[rev-vdW-DF2] Q³ α-cristobalite SiO₂(101) surface (4.9 SiOH nm⁻²), band of the antisymmetric C-H stretch of CH3 bonded to Si (6 modes per cell) at the reacting site before the step O-SiMe3* + ZnEt2 → O-ZnEt* + SiMe3Et (earlier: SiMe3(NMe2) binds at O-H and loses NMe2 as HNMe2), computational cell 1.6 nm² in area (remark: not checked against measurements): integrated IR absorption intensity per cell, polarised along the surface normal = 14 km/mol